1. clean Ta(110), surface Ta atom (bonded to 10 Ta, and to 3 C and N of the adsorbate; 0.1 Å above the adsorbate-free surface's top heavy atom) beside intact adsorbed pyridine, adsorbed at an areal density of 0.81/nm²: r²SCAN on r²SCAN+rVV10 geometries ground-state Bader charge of Ta 0.53 e, Ta Bader charge (core-hole state, incl. hole charge) -0.20 e